Simulation summary

Ta2ZrNbSi3Ge (Pm), 1 + 1 superlattice by PBEsol => density of states within about 0.4 eV of the Fermi level 0.493 states/eV per atom
Li2Mg2BiAs (P21/m), 2 + 2 superlattice by LDA => density of states within about 0.4 eV of the Fermi level 0.134 states/eV per atom
Cr₂VNbTi₂N₆ (P3m1), 1 + 1 superlattice by LDA => density of states within about 0.4 eV of the Fermi level 0.644 states/eV per atom, spin polarisation near the Fermi level 17.33 %, largest spin moment on one atom 1.918 μB
BiSrBa₃Sb (Pmmm), 2 + 2 superlattice by r2SCAN => density of states within about 0.4 eV of the Fermi level 0.447 states/eV per atom
hcp Hf (P6₃/mmc) by WC => density of states within about 0.4 eV of the Fermi level 0.870 states/eV per atom
CuSrBaO₂Te (P4/mmm), 2 + 2 superlattice by PBE+U (remark: doubtful) => density of states within about 0.4 eV of the Fermi level 0.280 states/eV per atom
Sn₂AgAu (Pmma) by PBE+D3(BJ) => density of states within about 0.4 eV of the Fermi level 0.352 states/eV per atom
Bi2AlRuO6 (R3), 1 + 1 superlattice by PBE (remark: doubtful) => density of states within about 0.4 eV of the Fermi level 0.365 states/eV per atom, spin polarisation near the Fermi level -72.24 %
Nb₃Ta₃C₂N₄ (Pmm2), 1 + 1 superlattice by LDA => density of states within about 0.4 eV of the Fermi level 0.373 states/eV per atom
TaSiC₂ (P6₃mc) by PBEsol => density of states within about 0.4 eV of the Fermi level 0.339 states/eV per atom, highest zone-centre vibration of the computed cell 729.5 cm⁻¹
Mo₆WNb (Pmmm), 2 + 2 superlattice by PBE+SOC => density of states within about 0.4 eV of the Fermi level 0.548 states/eV per atom
Ni₂GeAl (P4/mmm) by r2SCAN => density of states within about 0.4 eV of the Fermi level 0.339 states/eV per atom
GaNi₆Ge (P4/mmm), 1 + 1 superlattice by r2SCAN+rVV10 (remark: doubtful) => density of states within about 0.4 eV of the Fermi level 0.621 states/eV per atom, spin polarisation near the Fermi level -43.47 %
Mg2Cu4SnSi (P-6m2), 1 + 1 superlattice by PBEsol => density of states within about 0.4 eV of the Fermi level 0.242 states/eV per atom
CuNiMn₂Sb₂ (P-4m2) by SCAN => density of states within about 0.4 eV of the Fermi level 0.229 states/eV per atom, spin polarisation near the Fermi level 41.49 %, largest spin moment on one atom 4.094 μB
TiTaZr₂Si₄ (Pm), 1 + 1 superlattice by r2SCAN => density of states within about 0.4 eV of the Fermi level 0.376 states/eV per atom